Simulation summary

a (01-1)-oriented triclinic Mn6Ga29 surface (P-1) was studied in RPBE, where its adsorption energy of atomic nitrogen at the GGA-RPBE level equals -0.40 eV.

Within RPBE, a (011)-oriented orthorhombic YMgCo2Ni2 surface (Imm2) is found to have an adsorption energy of atomic nitrogen at the GGA-RPBE level of -1.11 eV.

Within RPBE, a (001)-oriented tetragonal TiV2N surface (P4/nmm) is found to have an adsorption energy of atomic nitrogen at the GGA-RPBE level of 1.30 eV.

Within RPBE, the (110) surface of UMn4Al8 (I4/mmm) is found to have an adsorption energy of atomic nitrogen at the GGA-RPBE level of -0.34 eV.

a (001)-oriented orthorhombic LaGe surface (Pnma) was studied in RPBE, where its adsorption energy of atomic nitrogen at the GGA-RPBE level equals -1.22 eV.

Within RPBE, a (101)-oriented oP10-CrB4 surface is found to have an adsorption energy of atomic nitrogen at the GGA-RPBE level of -0.41 eV.

a (0001)-oriented rhombohedral TbHfON surface (R3m) was studied in RPBE, where its adsorption energy of atomic nitrogen at the GGA-RPBE level equals -1.31 eV.

Within RPBE, a (110)-oriented tetragonal Ti2V2Co surface (I4/mmm) is found to have an adsorption energy of atomic nitrogen at the GGA-RPBE level of -2.58 eV.

Within RPBE, a (001)-oriented orthorhombic Ho4Ga3Ge surface (Pmm2) is found to have an adsorption energy of atomic nitrogen at the GGA-RPBE level of -0.88 eV.

Within RPBE, a (210)-oriented orthorhombic TiP2 surface (Pnma) is found to have an adsorption energy of atomic nitrogen at the GGA-RPBE level of 0.40 eV.

The (10-14) surface of ZrNbC2 (R-3m) was studied in RPBE, where its adsorption energy of atomic nitrogen at the GGA-RPBE level equals 0.19 eV.

a (010)-oriented orthorhombic CeIrZn2 surface (Cmcm) was studied in RPBE, where its adsorption energy of atomic nitrogen at the GGA-RPBE level equals -1.20 eV.

Within RPBE, tetragonal Zr4AlSi (I422) is found to have an adsorption energy of atomic nitrogen at the GGA-RPBE level of -2.43 eV.

a (01-18)-oriented rhombohedral HfNb3C4 surface (R-3m) was studied in RPBE, where its adsorption energy of atomic nitrogen at the GGA-RPBE level equals 0.13 eV.

Within RPBE, a (001)-oriented tetragonal CaFeP surface (P4/nmm) is found to have an adsorption energy of atomic nitrogen at the GGA-RPBE level of -0.46 eV.

a (110)-oriented orthorhombic Mg2MnGa3 surface (Cmcm) was studied in RPBE, where its adsorption energy of atomic nitrogen at the GGA-RPBE level equals 0.02 eV.

a (041)-oriented orthorhombic Ba5In2Sb6 surface (Pbam) was studied in RPBE, where its adsorption energy of atomic nitrogen at the GGA-RPBE level equals 0.72 eV.

Within RPBE, a (0001)-oriented rhombohedral MnCo2Ga4 surface (R-3m) is found to have an adsorption energy of atomic nitrogen at the GGA-RPBE level of 1.04 eV.

Within RPBE, a (101)-oriented orthorhombic SrPtSn surface (Pnma) is found to have an adsorption energy of atomic nitrogen at the GGA-RPBE level of 0.82 eV.

a (001)-oriented orthorhombic WRh surface (Pmma) was studied in RPBE, where its adsorption energy of atomic nitrogen at the GGA-RPBE level equals -0.76 eV.

Within RPBE, a (001)-oriented orthorhombic Ba2Si surface (Pnma) is found to have an adsorption energy of atomic nitrogen at the GGA-RPBE level of -0.63 eV.

Within RPBE, a (110)-oriented beta-Mn-type Mo3Al2C surface is found to have an adsorption energy of atomic nitrogen at the GGA-RPBE level of -0.96 eV.

Within RPBE, a (103)-oriented tetragonal BaAuZn2Ge surface (I4mm) is found to have an adsorption energy of atomic nitrogen at the GGA-RPBE level of 0.81 eV.

Within RPBE, a (10-1)-oriented monoclinic Eu2Zn2P3 surface (C2/m) is found to have an adsorption energy of atomic nitrogen at the GGA-RPBE level of 1.04 eV.

a (100)-oriented cubic Co3InN surface (Pm-3m) was studied in RPBE, where its adsorption energy of atomic nitrogen at the GGA-RPBE level equals 0.81 eV.

a (0001)-oriented trigonal CaLaNi2Ge2 surface (P-3m1) was studied in RPBE, where its adsorption energy of atomic nitrogen at the GGA-RPBE level equals -0.43 eV.

a (001)-oriented orthorhombic Ca2Pd2Cd surface (Immm) was studied in RPBE, where its adsorption energy of atomic nitrogen at the GGA-RPBE level equals 0.83 eV.

Within RPBE, a (010)-oriented orthorhombic Mn2Co3Ga surface (Cmmm) is found to have an adsorption energy of atomic nitrogen at the GGA-RPBE level of -1.21 eV.

a (001)-oriented tetragonal BaFe2Si2 surface (I4/mmm) (slab: large) was studied in RPBE, where its adsorption energy of atomic nitrogen at the GGA-RPBE level equals 0.04 eV.

The (010) surface of Ca7Ge3O2 (Cmmm) was studied in RPBE, where its adsorption energy of atomic nitrogen at the GGA-RPBE level equals 0.01 eV.

The (110) surface of FeCo3Al2 (P4/mmm) was studied in RPBE, where its adsorption energy of atomic nitrogen at the GGA-RPBE level equals -0.50 eV.

Within RPBE, a (10-14)-oriented hexagonal SrGaGe surface (P6_3/mmc) is found to have an adsorption energy of atomic nitrogen at the GGA-RPBE level of 0.42 eV.